DFT-LDA gives SnAgAu2 in P-6m2, No. 187 a lattice constant a of 4.156 Å and a lattice constant c of 5.502 Å.